r2SCAN gives Mg₃Au₁₃ in P4mm, no. 99 an average QTAIM atomic volume of Mg of 5.6 Å³ and an average QTAIM atomic volume of Au of 20.0 Å³.
r2SCAN gives SrNiGa₃ in Cmcm, no. 63 an average QTAIM atomic volume of Sr of 18.0 Å³, an average QTAIM atomic volume of Ni of 17.5 Å³ and an average QTAIM atomic volume of Ga of 19.7 Å³.
r2SCAN gives AcGa₂BO₆ in C2/c, no. 15 an average QTAIM atomic volume of Ga of 9.5 Å³, an average QTAIM atomic volume of Ac of 20.9 Å³, an average QTAIM atomic volume of B of 1.1 Å³ and an average QTAIM atomic volume of O of 14.8 Å³.
r2SCAN predicts that NbNi₁₂Al₃ in P4/mmm, no. 123 has an average QTAIM atomic volume of Nb of 11.9 Å³, an average QTAIM atomic volume of Ni of 12.7 Å³ and an average QTAIM atomic volume of Al of 5.2 Å³.
r2SCAN gives Rb₃Li₂F₅ in I4/mmm, no. 139 an average QTAIM atomic volume of Rb of 24.6 Å³, an average QTAIM atomic volume of Li of 3.0 Å³ and an average QTAIM atomic volume of F of 16.2 Å³.
r²SCAN+rVV10 gives CsK₂Ag₃Bi₂ in R3̄m, no. 166 an average QTAIM atomic volume of Cs of 39.9 Å³, an average QTAIM atomic volume of K of 22.6 Å³, an average QTAIM atomic volume of Ag of 28.5 Å³ and an average QTAIM atomic volume of Bi of 46.0 Å³.
r2SCAN predicts that LaAl₂C₂ in P3̄m1, no. 164 has an average QTAIM atomic volume of La of 20.8 Å³, an average QTAIM atomic volume of Al of 4.8 Å³ and an average QTAIM atomic volume of C of 19.9 Å³.
r²SCAN+rVV10 predicts that CsCl₂F in P4/mmm, no. 123 has an average QTAIM atomic volume of Cs of 35.9 Å³, an average QTAIM atomic volume of Cl of 30.5 Å³ and an average QTAIM atomic volume of F of 14.1 Å³.
r2SCAN gives CuInGa in F-43m an average QTAIM atomic volume of Cu of 15.7 Å³, an average QTAIM atomic volume of In of 20.8 Å³ and an average QTAIM atomic volume of Ga of 18.7 Å³.
r²SCAN+rVV10 predicts that AgIn₅Te₄Se₄ in P4̄2m, no. 111 has an average QTAIM atomic volume of Ag of 25.0 Å³, an average QTAIM atomic volume of In of 22.7 Å³, an average QTAIM atomic volume of Te of 41.1 Å³ and an average QTAIM atomic volume of Se of 35.0 Å³.
r²SCAN+rVV10 gives TlScSnTe₃ in P2₁/m, no. 11 an average QTAIM atomic volume of Tl of 31.9 Å³, an average QTAIM atomic volume of Sc of 12.0 Å³, an average QTAIM atomic volume of Sn of 26.1 Å³ and an average QTAIM atomic volume of Te of 41.3 Å³.
r2SCAN gives Mn₃Pd₄Ag in Pmmm, no. 47 an average QTAIM atomic volume of Mn of 11.5 Å³, an average QTAIM atomic volume of Pd of 17.6 Å³ and an average QTAIM atomic volume of Ag of 15.8 Å³.